Computed values

| compound | space group | system | theory | remark | ⁹¹Zr anisotropic hyperfine coupling constant b (A∥ = a + 2b) [MHz] |
|---|---|---|---|---|---|
| monoclinic ZrO2 | P21/c | vacancy of O next to a vacancy of O, charge +1, spin 1/2, on the O site with 4 Zr at a mean 2.21 Å and the O site with 3 Zr at a mean 2.09 Å, about C1 symmetry, nucleus: Zr with 6 O at 2.05 to 2.18 Å, 4.14 Å from the atom with the most spin | r2SCAN on HSE06 geometries | hardly checked against measurements for such a metal; the orbital term is left out, and may be large; the isotropic part lacks core polarization; in a test radical the isotropic part was over 25% off the all-electron value | -8.71 |